Calculated properties

With the learned potential PET-MAD (on structures that it relaxed and DFT didn't), we obtain for pyrochlore Y2Ge2O7 (Fd-3m) (ion: Cu, by: interstitial) an activation energy for interstitial copper hopping from a machine-learning force field of 2.37 eV and a 3D migration barrier of interstitial Cu (machine-learning potential) of 2.37 eV.